DFT results

LAK + a Boltzmann-Landauer line model gives a polycrystalline bcc Mo interconnect line with a 2 nm nonconducting liner (2:1 depth:width trench, 295 K, diffuse surface scattering, grain length = wire width) (remark: not checked against measurements; some of the line model's inputs missed their lab checks; the grain boundaries' resistance may not be converged) a normalized line resistance R/L for a 10 nm trench width of 2810 Ω/μm, a normalized line resistance R/L for a 15 nm trench width of 637 Ω/μm, a normalized line resistance R/L for a 20 nm trench width of 255 Ω/μm and a normalized line resistance R/L for a 50 nm trench width of 21.1 Ω/μm.